| compound | system | functional | remark | fluorine–silicon bond distance in the defect center [Å] |
|---|---|---|---|---|
| 4H-CSi | F incorporated on the C sublattice paired with a Si-on-C antisite, 4H polytype, -1 charge state, C1 symmetry | RPBE at r2SCAN's lattice | the structure may be metastable in r2SCAN | 1.627 |